Compound, Symmetry, Theory, Result
CdHg2S3, Cc, Stillinger-Weber (force field), shear modulus (Hill average) 29.35 GPa; Young's modulus (Hill average) 76.67 GPa; highest zone-centre vibration of the computed cell 362.4 cm⁻¹; Poisson's ratio (Hill average) 0.306; longitudinal speed of sound in a polycrystal 3.947 km/s; transverse speed of sound in a polycrystal 2.087 km/s
Sc8Te3Se9, C2, MACE-MPA-0 (machine-learned potential), shear modulus (Hill average) 29.71 GPa; Young's modulus (Hill average) 70.72 GPa; highest zone-centre vibration of the computed cell 268.5 cm⁻¹; energy of mixing from Sc2Te3 and Sc2Se3 in the Fddd structure 11.44 meV/atom; Poisson's ratio (Hill average) 0.190; longitudinal speed of sound in a polycrystal 4.088 km/s
strontium magnesium zinc fluoride (SrMgZnF₆), "P312, No. 149", PBEsol, shear modulus (Hill average) 29.04 GPa; Young's modulus (Hill average) 76.94 GPa; highest zone-centre vibration of the computed cell 444.7 cm⁻¹; energy of mixing from SrZn2F6 and SrMg2F6 in the P-31m structure 0.234 meV/atom; Poisson's ratio (Hill average) 0.325; longitudinal speed of sound in a polycrystal 5.377 km/s
niobium cobalt germanide (NbCoGe), "P6₃mc, No. 186", MACE-MPA-0 (machine-learned potential), shear modulus (Hill average) 74.60 GPa; Young's modulus (Hill average) 199.9 GPa; elastic constant C11 334.3 GPa; elastic constant C12 184.5 GPa; elastic constant C13 163.6 GPa; elastic constant C33 229.7 GPa